{"compound": "gaseous Zn(SiMe3)", "system": "name: (trimethylsilyl)zinc", "method": "binary-encounter-Bethe (BEB) theory on G0W0 levels//ωB97X-D3(BJ)", "remark": "not checked against measurements", "total electron impact ionisation cross-section at 50 eV [Å²]": 16.7, "total electron impact ionisation cross-section at 70 eV [Å²]": 17.2, "total electron impact ionisation cross-section at 100 eV [Å²]": 16.5, "total electron impact ionisation cross-section at 200 eV [Å²]": 13.0, "total electron impact ionisation cross-section at 500 eV [Å²]": 7.83, "total electron impact ionisation cross-section at 1000 eV [Å²]": 4.85}
{"compound": "HfZrO4", "space_group": "Pc", "system": "Mg on Hf's site next to W on Hf's site, polar orthorhombic phase, Hf and Zr in alternate (001) planes, charge 0, atom: W with 7 O at 1.79 to 2.22 Å, part of the defect", "method": "PBEsol ΔSCF on r²SCAN geometries", "remark": "such values missed their lab check, which had only other elements", "W 4f core-level binding energy shift relative to substitutional W on the Hf site in charge state +2 [eV]": -0.37}
{"compound": "amorphous ternary oxide containing indium and zinc in a mole ratio of 5 to 1", "system": "In atom (bonded to 6 O; 2.61 Å from the defect) at interstitial H (charge +1; as a hydroxyl; nearest metals In at 2.6 Å, In at 2.7 Å, In at 2.8 Å, In at 2.9 Å and In at 3.0 Å)", "method": "LAK on r²SCAN geometries", "remark": "such values missed their lab check, which had only other elements; a learned potential made the glass", "¹¹⁵In quadrupole coupling C_Q (eQV_zz/h) [MHz]": 243}
{"compound": "amorphous ternary oxide containing indium and gallium in a mole ratio of 1 to 2", "system": "In atom (neighbours O at 2.09, 2.12, 2.13, 2.26, 2.35 and 2.62 Å; nearest metal Ga at 3.10 Å; 5.3 Å from the defect) at an O vacancy (charge +1; the missing O was bonded to 1 In and 2 Ga; nearest metals Ga at 2.0 Å, In at 2.0 Å, Ga at 2.5 Å, Ga at 3.0 Å and Ga at 3.4 Å)", "method": "LAK on r²SCAN geometries", "remark": "a learned potential made the glass; this form is never the stable one in HSE06", "atomic s spin population ρs in the PAW sphere [electrons]": 0.003, "p-electron spin moment of the atom within its PAW sphere [electrons]": 0.001, "d-projected spin population within the atomic PAW sphere [electrons]": 0.000}
{"compound": "Hf(NMe2)4 adsorbed on GaN(0001), with three F for every four top Ga atoms", "system": "molecular adsorption, coverage 0.95 nm⁻²", "method": "RPBE-D3//r²SCAN+rVV10", "remark": "not checked against measurements; partly dissociated, with a bond stretched by over 18%; the slab has an unscreened polarization field; a bond of the surface opens", "electronic adsorption energy ΔE_ads, exothermic negative [eV]": -4.30}
{"compound": "in-plane Hf diffusion along the coincidence interface between Cu(111) and Si-terminated 3C-SiC(111)", "system": "13:9 coincidence cell, rotation angle 13.9°, SiC strained by -1.4% and -1.4%", "method": "r²SCAN", "remark": "this method missed its lab check; an idealized interface", "substitutional Hf energy relative to the most stable Hf site there [eV]": 0.00, "energy difference between the substitutional Hf–vacancy pair on Cu sites and the most stable state of Hf there [eV]": 0.69}
{"compound": "hydroxylated α-Al₂O₃(0001) surface with 15.3 bridging OH groups per nm²", "system": "C atom (bonded to 3 H and Al; C-Al 1.98 Å; one of 2 alike) of intact adsorbed Al2Me6, 0.73 nm⁻² coverage", "method": "HSE06 ΔSCF on r²SCAN+rVV10 geometries", "remark": "its lab check passed, but had no case like this; partly dissociated, with a bond stretched by over 18%", "C 1s core-level binding energy (CLBE, from the surface's pre-adsorption vacuum level, aligned to one measured peak) [eV]": 287.66}
{"compound": "a-In₂O₃", "system": "O atom (bonded to 4 In; 2.58 Å from the defect) at an O vacancy (charge 0; the missing O was bonded to 4 In; nearest metals In at 1.8 Å, In at 1.9 Å, In at 2.2 Å, In at 2.9 Å and In at 3.5 Å)", "method": "HSE06 on r²SCAN geometries", "remark": "such values missed their lab check; a learned potential made the glass; it may ionize in a larger cell", "nuclear quadrupole coupling constant C_Q of ¹⁷O [MHz]": 3.16}
{"compound": "an antiparallel bilayer of CaI2 in AbC AcB stacking", "system": "sites lettered from the bottom, anions in capitals", "method": "rev-vdW-DF2 with spin-orbit coupling", "remark": "not checked against measurements", "⟨φ⟩_top − ⟨φ⟩_bottom (layer averages of the electrostatic potential at the atoms) [mV]": -6.6}
{"compound": "fluorinated (1̄11) facet of m-HfO₂ (θ_F = 18.3 nm⁻²)", "system": "surface Hf atom (bonded to 5 F and 3 O; 2.0 Å below the adsorbate-free surface's top heavy atom) beside intact adsorbed SiMe3(OMe), 0.76 nm⁻² coverage", "method": "r²SCAN on r²SCAN+rVV10 geometries", "remark": "the surface is metastable, as it has a lower form; a bond of the surface opens", "ground-state QTAIM charge of Hf [e]": 2.71, "q_Bader(Hf) with the core hole (hole charge included) [e]": 2.90}
{"compound": "non-crystalline In–Ga–Zn oxide with [In]:[Ga]:[Zn] = 1:4:1", "system": "O atom (neighbours Ga at 1.86 Å (which has 4 O), Ga at 1.90 Å (4 O), Ga at 2.03 Å (5 O); 2.52 Å from the defect) at an O vacancy (charge +2; the missing O was bonded to 1 In and 2 Ga; nearest metals Ga at 2.6 Å, In at 2.6 Å, Ga at 2.8 Å, Ga at 3.0 Å and Ga at 3.2 Å), 1 eV smearing, energy calibration from the experimental ZnO peak position", "method": "r²SCAN with a full core hole", "remark": "such values missed their lab check; a learned potential made the glass", "rising-edge energy at 0.25 Mb in the O K-edge absorption spectrum [eV]": 532.71, "normalized first moment of the O K-edge XAS spectrum over 528–548 eV [eV]": 538.56, "position of the 1st of 2 absorption peaks at the O K edge [eV]": 535.0, "absorption peak position E_peak at the O K edge (peak 2 of 2) [eV]": 537.9}
{"compound": "dissociation of adsorbed COOH into adsorbed CO and OH on the Al-terminated NiAl(100) surface", "method": "rev-vdW-DF2", "remark": "not checked against measurements", "ΔE_rxn (species adsorbed separately) [eV]": -1.33}
{"compound": "gallium-doped ZrO₂ in the polar Pca2_1 phase, Ga on 6.25% of cation sites with compensating V_O on 1.56% of O sites", "system": "(001)-oriented film at 0% biaxial strain, single Zr₃₀Ga₂O₆₃ special quasirandom structure, lowest unconstrained polarization-switching path found for 32 formula units", "method": "HSE06 on r²SCAN+rVV10 geometries", "calculated band gap Eg (at the transition state) [eV]": 5.10}
{"compound": "Si₂Ge-back-bonded Ge dangling bond near the interface of SiO₂ with strain-free Si₀.₇₅Ge₀.₂₅(001)", "system": "0.9 Å into the Si0.75Ge0.25 from interface 1, total charge 0, reaction: Ge-H → bare Ge + H in a nearby bond", "method": "r²SCAN + harmonic transition-state theory", "remark": "one path at one site in one model; the products have a lower arrangement; only H's modes are counted, with one too many at the saddle; no tunnelling; the same calculation in HSE06 missed its lab check", "kinetic isotope effect on the reverse rate constant, kH/kD, at 125 °C": 1.2, "kinetic isotope effect on the reverse rate constant, kH/kD, at 400 °C": 1.1}
{"compound": "reaction Mo(PF₃)₆(g) + 4 SiH₃Cl(g) → MoSi₂(s) + 6 PF₃(g) + 2 SiCl₂(g) + 6 H₂(g)", "method": "r²SCAN+rVV10//rev-vdW-DF2", "remark": "this method missed its lab check, putting depositions too far uphill", "Gibbs free energy of reaction at 200 °C and 1 bar partial pressure of each gas [eV]": -0.99, "Gibbs free energy of reaction at 300 °C and 1 bar partial pressure of each gas [eV]": -2.26, "Gibbs free energy of reaction at 400 °C and 1 bar partial pressure of each gas [eV]": -3.53}
{"compound": "Y,Gd-codoped polar orthorhombic (Pca2_1) HfO₂ with Y on 6.25% and Gd on 6.25% of the cation sites and compensating vacancies on 3.12% of the O sites", "system": "no applied stress, one quasirandom Hf₂₈Y₂Gd₂O₆₂ supercell, single-domain homogeneous reversal by way of the T phase (P4_2/nmc)", "method": "r²SCAN", "remark": "not checked against measurements", "switching barrier Eb [meV per formula unit]": 44.8, "end-point energy difference of the switching path (final minus initial) at fixed dopant arrangement [meV per formula unit]": 37.2, "switched charge density along c divided by two (Ps) [μC/cm²]": 36.9}
{"compound": "amorphous ternary oxide containing indium and gallium in a mole ratio of 1 to 1", "system": "O atom (neighbours Ga at 1.88 Å (which has 4 O), Ga at 1.98 Å (5 O), In at 2.20 Å (5 O), In at 2.61 Å (5 O); 2.25 Å from the defect) at an O vacancy (charge 0; the missing O was bonded to 3 In and 1 Ga; nearest metals In at 1.7 Å, In at 2.0 Å, In at 2.4 Å, Ga at 2.4 Å and Ga at 3.4 Å)", "method": "r²SCAN ΔSCF", "remark": "not checked against measurements; a learned potential made the glass", "ΔBE(O 1s) relative to the O mean in the defect-free film [eV]": -0.07}
{"compound": "adsorbed CH₂CH₂OH on Ru(0001) bearing 0.6 preadsorbed 4-isopropyltoluene (p-cymene) molecules per nm²", "system": "1.59 nm² cell, cymene: p-cymene", "method": "RPBE//rev-vdW-DF2", "remark": "the same calculation in rev-vdW-DF2 missed its lab check on clean surfaces; the clean surface's cell may differ in width", "ΔE_ads relative to the clean surface (positive = weaker adsorption) [eV]": 0.13}
{"compound": "H interstitial in an amorphous In-Sn mixed oxide (In:Sn = 9:1 by moles of metal)", "system": "site-averaged", "method": "HSE06", "remark": "a learned potential made the glass; probably too shallow; leaves out levels buried in the valence band, so may be too shallow", "ε_occ(H) − E_CBM, q = -1 [eV]": -1.44}
{"compound": "a Ge dangling bond (backed by two Si and one Ge) near the interface of SiO2 on relaxed Si0.5Ge0.5(001)", "system": "0.5 Å into the Si0.5Ge0.5 from interface 2, total charge +1, reaction: Ge-H + H in a bond of the channel → bare Ge + H2", "method": "HISS + transition-state theory with a kT/h prefactor", "remark": "one path at one site in one model; the reactants have a lower arrangement; the same calculation in HSE06 missed its lab check", "lg(kf/s⁻¹), ZPE-corrected, at 125 °C": -6.3, "lg(kf/s⁻¹), ZPE-corrected, at 400 °C": 1.8}
{"compound": "amorphous InGaZnO₄ slab, bare before 7.7 HF per nm² were added", "system": "recoil ejection of InF from the surface, collective outward surface-normal kick of InF, 3 In-O and 2 In-F substrate bonds, In 1.80 Å below the highest atom, 1.16 nm² cell, 0 K", "method": "r²SCAN", "remark": "a learned potential made the glass", "mean length of its In-O bonds to the surface before the kick [Å]": 2.13, "mean length of its In-F bonds to the surface before the kick [Å]": 2.25, "initial In-F bond length within the group [Å]": 2.05, "total Bader charge of the group before recoil [e]": 1.30, "Bader charge on the kicked In atom before the kick [e]": 2.06, "mean partial charge from Bader analysis on the fluorine attached to it before momentum transfer [e]": -0.79}
{"compound": "hydroxylated m-ZrO₂(1̄11) slab with 4.5 bridge-bonded OH per nm² of surface", "system": "adsorbed product of the step O-H* + TiCl4 → O-TiCl3* + HCl, 0.75 nm⁻² coverage", "method": "r²SCAN on r²SCAN+rVV10 geometries", "remark": "the product may have lower forms", "adsorption-induced vacuum level shift ΔE_vac (relative to the surface without adsorbate) [eV]": 1.07}
{"compound": "6-atom Pd cluster on θ-TaN(0001) with a full layer of NH in the sites of the next N", "system": "lowest-energy structure found, unreacted with the surface", "method": "r²SCAN+rVV10", "remark": "this method missed its lab check; a larger cell may hold a lower, longer shape; rests on an intact structure that is metastable against reacting with the surface; the program warned about an electronic state; the slab's magnetism may be an artefact; an idealized termination", "energy to split into supported clusters of 4 and 2 atoms [eV]": 2.56}
{"compound": "hydroxylated (110) face of rutile SnO₂ with 4.7 terminal OH and 4.7 bridging OH per nm²", "system": "reaction O-H* + SnCl2 → O-SnCl* + HCl (first ligand exchange), A = 1.29 nm² per surface cell", "method": "rev-vdW-DF2//r²SCAN+rVV10", "remark": "not checked against measurements; other bonds change too; sensitive to the slab's thickness", "pre-reaction adsorption energy, negative when bound [eV]": -1.23}